Simulation summary

Formula; Space group; Case; Method; Remark; Result; measured
TaReTe4; Pmmn; -; HSE06 hybrid DFT; -; theoretical band gap 0.98 eV; -
Ga2Mn2S5; P-3m1, no. 164; ↑↓↑↓ spin stacking of (11-20) planes; r2SCAN+rVV10; -; "mass density 3.818 g/cc; mean distance to the closest neighbouring atom 2.341 Å"; Ga2Mn2S5 (trigonal, P-3m1): density 3.73 g/cm³
F6InP; R-3, no. 148; -; HSE06 hybrid DFT; -; volume 15.6 Å^3/atom; -
AsCdGeP; I212121, no. 24; -; HSE06 hybrid DFT; -; theoretical band gap 1.07 eV; -
MoRh2Al5; Cm; -; r2SCAN meta-GGA; -; mean Mo-site bond distance (CN = 14) 2.850 Å; -
NaLiTlPO4; I-4; -; r2SCAN meta-GGA; doubtful; directionally averaged hole effective mass (harmonic mean) 1.093 m_0; -
LiSc2BiO6; R3; -0.75% biaxial strain in the (0001) plane; AM05; -; theoretical band gap 2.40 eV; -
CClN; R3m, no. 160; -; r2SCAN+D3(BJ); -; incompressibility 10 GPa; -
Al2N2TaTi3; P-6m2, no. 187; -; DFT (PBEsol); -; DOS within ~0.4 eV of EF 0.436 states/eV per atom; -
Fe2Co2Ni3; Cmmm; -; EAM (force field); -; volume 11.3 Å^3/atom; -
FeNi2Au; R-3m; -; PET-OMat-S (machine-learned potential); -; E_f 0.11 eV/atom; -
Al2Cu4MgMn; P4/mmm, no. 123; -; r2SCAN meta-GGA; not the ground state; E_f -0.21 eV/atom; -
Cl6InMgMn; P312, no. 149; -; r2SCAN meta-GGA; -; total magnetic moment per atom 0.45 μB/atom; -
ordered GeSe0.5Te0.5; -; two-dimensional crystal; DFT-LDA; doubtful; me* 0.32 m_0; -
Cd3Mg2S6Zn; P2/m, no. 10; -; DFT (PBEsol); -; E_f -0.84 eV/atom; -
Cd4Pb6S5Se4Te; Pm, no. 6; -4.5% [100] uniaxial strain; HSE06 hybrid DFT; -; "a-axis lattice constant 6.973 Å; length of lattice vector b 4.248 Å; length of lattice vector c 17.61 Å; mass density 7.372 g/cc; mean distance to the closest neighbouring atom 2.801 Å; shortest bond length from Cd to its first coordination sphere 2.587 Å"; -